Computed values

| crystal | space group | case | theory | result |
|---|---|---|---|---|
| Ta$_{2}$TiC$_{3}$ (tantalum titanium carbide) | Pmmm, No. 47 | neutral C monovacancy (site 1 of 4), 48-atom supercell, referenced to the pure elements | PET-MAD-S 1.6 (machine-learned potential) | defect formation energy 1.04 eV |
| CsCl-type cobalt monosilicide | Pm$\bar{3}$m, No. 221 | - | BEEF-vdW | electronic DOS in a window of about ±0.4 eV centered on the Fermi energy 0.655 states/eV per atom; spin polarization ratio near the Fermi energy -45.62 %; largest on-site spin moment 0.583 Bohr magnetons |
| UCu$_{2}$P$_{2}$ (uranium copper phosphide) | P$\bar{3}$m1, No. 164 | (11$\bar{2}$0) surface plane, 7.7 Å thick | PBEsol+D3(BJ)-ATM | total magnetic moment per atom 0.40 Bohr magnetons per atom |
| ordered In$_{0.5}$Ga$_{0.5}$As(11$\bar{2}$0) surface | R$\bar{3}$m, No. 166 | 7.7 Å thick | r2SCAN meta-GGA | electronic DOS in a window of about ±0.2 eV centered on the Fermi energy 0.241 states/eV per atom |
| Mg14GaSn | P-6m2 | neutral Mg vacancy (next to 12 Mg), 32-atom cell | DFT-LDA | electronic DOS in a window of about ±0.4 eV centered on the Fermi energy 0.427 states/eV per atom |
| Fe-Pt-Zn compound FePt$_{2}$Zn | P4/mmm, No. 123 | (110) surface plane, 3.9 Å thick | WC | electronic DOS in a window of about ±0.2 eV centered on the Fermi energy 0.785 states/eV per atom; largest on-site spin moment 2.959 Bohr magnetons |
| Ti-V-Mo compound TiV$_{3}$Mo$_{8}$ | P$\bar{4}$m2, No. 115 | - | vdW-DF | total magnetic moment per atom 0.14 Bohr magnetons per atom |
| Co-Pt-Ni compound CoPtNi$_{2}$ | P4/mmm, No. 123 | - | DFT-LDA | formation energy -0.04 eV atom⁻¹ |
| Zr$_{2}$N$_{2}$AtI | C2/c, No. 15 | - | rev-vdW-DF2 | enthalpy of mixing ΔH$_{mix}$ from the Pmmn end members ZrNAt and ZrNI -0.316 meV per atom |
| TaNb3Pt12 | Fmm2 | - | HSE06 hybrid DFT | electronic DOS in a window of about ±0.4 eV centered on the Fermi energy 0.413 states/eV per atom |
| ZrRh$_{6}$Ge$_{4}$ (zirconium rhodium germanide) | P$\bar{6}$m2, No. 187 | Sn atom occupying a Ge lattice site (6-fold site), dopant: Sn, 8.33% | DFT (PBEsol) | electronic DOS in a window of about ±0.4 eV centered on the Fermi energy 0.480 states/eV per atom |
| La-Pt-Mg-In compound La$_{4}$Pt$_{4}$MgIn | P4/m, No. 83 | - | r2SCAN meta-GGA | mean atomic volume 24.8 Å^3/atom |